Calculated properties

Formula, Symmetry, System, Theory, Remark, Result
LiZr2NiIn, Cmmm, -0.5% biaxial strain in the (001) plane, LDA, -, volume 17.3 Å³/atom
ordered CdS0.25Se0.5Te0.25, #6, +2% biaxial strain parallel to (001), SCAN, -, mean electron effective mass 0.09 m_e
AuGaSeTe, #123, -, optB88-vdW, doubtful: it includes the strain energy of another functional's geometry, formation energy -0.04 eV/atom
Cd5HgS2Se4, #156, +0.8% biaxial strain parallel to (0001), Stillinger-Weber (force field), -, volume 27.0 Å³/atom